amorphous InGaZnO4 (cooled at 3 K/ps), Ga atom (bonded to 5 O and 1 H; to 5 O without the defect; 2.03 Å from the defect) at interstitial H (charge -1; as H on metal; nearest metals Zn at 1.8 Å, Zn at 2.0 Å, Ga at 2.0 Å, Ga at 2.8 Å and Zn at 3.1 Å) | LAK on r²SCAN geometries (remark: such values missed their lab check; a learned potential made the glass; usually not the lowest form at this charge) | ⁷¹Ga quadrupole coupling C_Q (eQV_zz/h) 13.3 MHz